First-principles data

substitutional Pt on the Ti site at the C54-TiSi2(010)/Si(001) interface, 1.35×10¹⁴ per cm² / HSE06 (remark: another sort of site lies lower; the contact is strongly strained; an idealized interface; the same calculation in r2SCAN failed its lab check) / segregation energy E_seg referenced to C54-TiSi2 bulk (negative = favors interface): -1.06 eV
Al substituting for Ge at the NiGe(212)/Ge(001) interface, 1.55×10¹⁴ per cm² / r2SCAN (remark: the contact is strongly strained; an idealized interface; this method failed its lab check) / segregation energy from bulk Ge: -0.93 eV / segregation energy E_seg from the NiGe interior: -0.19 eV / dopant energy difference (NiGe interior minus Ge interior): -0.74 eV
GeO2 on Ge(001) with C incorporated on Ge sites at the interface, 1.55×10¹⁴ per cm² / r2SCAN (remark: an idealized interface; this method failed its lab check) / segregation energy from bulk Ge: -0.79 eV / ΔV_dopant (electron energy, GeO2 − Ge): 0.02 eV
Cl as an interstitial at the interface of SiO2 on Si0.5Ge0.5(001), 0.81×10¹⁴ per cm² / r2SCAN (remark: a nearly equal site gives another shift; an idealized interface; this method failed its lab check) / segregation energy E_seg from the Si0.5Ge0.5 interior: -2.43 eV / ΔV_dopant (electron energy, SiO2 − Si0.5Ge0.5): 0.14 eV
Sn in place of Ga at the interface of Pt(110) on β-Ga2O3(100), 1.89×10¹⁴ per cm² / r2SCAN (remark: the reference site may not be converged; a lone dopant may differ; an idealized interface; this method failed its lab check on Si and Ge) / interface segregation energy, referenced to the dopant in bulk β-Ga2O3: -1.65 eV
interfacial C occupying the Si site in the C54-TiSi2(111)/Si(001) contact, 1.12×10¹⁴ per cm² / r2SCAN (remark: another sort of site lies lower; a lone dopant may differ; an idealized interface; this method failed its lab check) / segregation energy from bulk Si: -1.28 eV / segregation energy E_seg referenced to C54-TiSi2 bulk (negative = favors interface): -2.71 eV / partition energy between C54-TiSi2 and Si (E in C54-TiSi2 minus E in Si): 1.43 eV / change in electron barrier height upon doping: -0.01 eV
Be in place of In at the interface of TiN(001) on InP(001), 0.72×10¹⁴ per cm² / r2SCAN (remark: the reference site may not be converged; an idealized interface; this method failed its lab check on Si and Ge) / segregation energy E_seg from the InP interior: -0.65 eV
Ge/Si(001) heterojunction with Se on an interfacial Ge or Si site, 0.84×10¹⁴ per cm² / r2SCAN / segregation energy from bulk Si: 0.08 eV / segregation energy from bulk Ge: -0.09 eV
Si0.5Ge0.5/Si(110) heterostructure with an interfacial Ge or Si atom replaced by Mg, 1.19×10¹⁴ per cm² / HSE06 (remark: another sort of site lies lower; the alloy is an ordered stand-in) / segregation energy from bulk Si: -0.52 eV / segregation energy E_seg from the Si0.5Ge0.5 interior: 0.02 eV / dopant energy difference (Si0.5Ge0.5 interior minus Si interior): -0.54 eV
Sn substituting for Si at the TiSi(001)/Si(111) interface, 1.95×10¹⁴ per cm² / HSE06 (remark: the contact is strongly strained; an idealized interface; the same calculation in r2SCAN failed its lab check) / segregation energy from bulk Si: -0.46 eV / segregation energy E_seg from the TiSi interior: -1.08 eV / dopant energy difference (TiSi interior minus Si interior): 0.62 eV
Sn in place of Si at the interface of NiSi(100) on Si(111), 1.3×10¹⁴ per cm² / HSE06 (remark: the contact is strongly strained; an idealized interface; the same calculation in r2SCAN failed its lab check) / segregation energy from bulk Si: -0.21 eV / segregation energy E_seg from the NiSi interior: -0.58 eV / dopant energy difference (NiSi interior minus Si interior): 0.38 eV
interfacial As-site P in the Al0.5Ga0.5As/GaAs(001) heterostructure, 0.78×10¹⁴ per cm² / r2SCAN / segregation energy E_seg from the GaAs interior: -0.06 eV / segregation energy E_seg from the Al0.5Ga0.5As interior: 0.00 eV / change in band lineup (Al0.5Ga0.5As minus GaAs): 0.00 eV
interstitial Cl atom at the interface between C54-TiSi2(111) and the Si(001) substrate, 0.56×10¹⁴ per cm² / r2SCAN (remark: another sort of site lies lower; an idealized interface; this method failed its lab check) / segregation energy from bulk Si: -2.31 eV / segregation energy E_seg referenced to C54-TiSi2 bulk (negative = favors interface): -4.11 eV / change in electron barrier height upon doping: 0.00 eV
Se on the shared Ge/Si sublattice at the interface of Ti5Si3(0001) with Si0.5Ge0.5(111), 1.88×10¹⁴ per cm² / HSE06 (remark: another sort of site lies lower; the contact is strongly strained; a lone dopant may differ; an idealized interface; the same calculation in r2SCAN failed its lab check) / segregation energy E_seg from the Si0.5Ge0.5 interior: -2.52 eV / segregation energy E_seg from the Ti5Si3 interior: -0.71 eV / partitioning energy (bulk Ti5Si3 minus bulk Si0.5Ge0.5): -1.81 eV
S_N at the TiN(111)/GaN(10-10) interface, 3.03×10¹⁴ per cm² / HSE06 (remark: the contact is strongly strained; the reference site may not be converged; a lone dopant may differ; an idealized interface; the same calculation in r2SCAN failed its lab check on Si and Ge) / segregation energy E_seg from the GaN interior: -2.50 eV / segregation energy E_seg from the TiN interior: -1.75 eV / partitioning energy (bulk TiN minus bulk GaN): -0.75 eV
F_i at the In0.5Al0.5As/InP(001) heterointerface, 0.72×10¹⁴ per cm² / r2SCAN / segregation energy E_seg from the InP interior: -0.48 eV / segregation energy E_seg from the In0.5Al0.5As interior: 0.01 eV
Pb in place of Ge or Si at the interface of Ge on Si0.25Ge0.75(001), 1.59×10¹⁴ per cm² / r2SCAN (remark: the alloy is an ordered stand-in) / segregation energy E_seg from the Si0.25Ge0.75 interior: -0.03 eV / segregation energy from bulk Ge: -0.01 eV / dopant energy in bulk Ge relative to bulk Si0.25Ge0.75: -0.02 eV / band offset shift (Ge − Si0.25Ge0.75): 0.00 eV
Co dopant on the interfacial Ni site of the NiSi(010)/Si(001) contact, 1.69×10¹⁴ per cm² / HSE06 (remark: an idealized interface; the same calculation in r2SCAN failed its lab check) / segregation energy E_seg from the NiSi interior: -0.09 eV / change in electron barrier height upon doping: 0.01 eV
GeO2 on Ge(001) with P incorporated on Ge sites at the interface, 1.55×10¹⁴ per cm² / HSE06 (remark: a nearly equal site gives another shift; an idealized interface; this method failed its lab check) / segregation energy from bulk Ge: -1.65 eV / ΔV_dopant (electron energy, GeO2 − Ge): -1.29 eV
In in place of Si at the interface of ScSi(010) on Si(001), 0.42×10¹⁴ per cm² / r2SCAN (remark: a nearly equal site gives another shift; the reference site may not be converged; an idealized interface; this method failed its lab check) / segregation energy from bulk Si: -0.71 eV / segregation energy E_seg from the ScSi interior: -0.86 eV
sodium in an interstitial site at the interface between SiO2 and Si(001), rough-interface model, 0.42×10¹⁴ per cm² / r2SCAN (remark: an idealized interface; this method failed its lab check) / segregation energy from bulk Si: -2.51 eV
P in place of Ge or Si at the interface of Si0.5Ge0.5 on Ge(001), 0.78×10¹⁴ per cm² / r2SCAN (remark: the alloy is an ordered stand-in) / segregation energy from bulk Ge: -0.15 eV / segregation energy E_seg from the Si0.5Ge0.5 interior: 0.08 eV
interfacial As-site O in the Al0.5Ga0.5As/GaAs(001) heterostructure, 1.56×10¹⁴ per cm² / r2SCAN / segregation energy E_seg from the GaAs interior: -1.10 eV / segregation energy E_seg from the Al0.5Ga0.5As interior: -0.01 eV / partitioning energy (bulk Al0.5Ga0.5As minus bulk GaAs): -1.09 eV
TiC contact, (111) face, on the (000-1) face of 4H-SiC, with phosphorus on silicon sites at the interface, 3.05×10¹⁴ per cm² / HSE06 (remark: a nearly equal site gives another shift; the reference site may not be converged; an idealized interface; the same calculation in r2SCAN failed its lab check on Si and Ge) / dopant segregation energy, 4H-SiC bulk to interface: -0.18 eV